DFT results

- monoclinic ordered Sb2Se1.5Te1.5 (space group C2/m): DFT-PBEsol (remark: doubtful: it includes the strain energy of another functional's geometry) ΔEf -0.2 eV/atom
- SnSSe, neutral Sn vacancy defect (next to 2 S and 4 Se) in a sheet, supercell size: 27 atoms: DFT-PBE (remark: doubtful) E_vac − E_CBM 5.0 eV
- Rb2SiF6 (space group Fm-3m), (110) surface, 9.2 Å film: DFT-r2SCAN E_vac − E_CBM 0.9 eV
- tetragonal ordered Mg0.5Cd0.5S (space group P4/mmm): SevenNet-l3i5 (machine-learned potential) ΔEf -0.9 eV/atom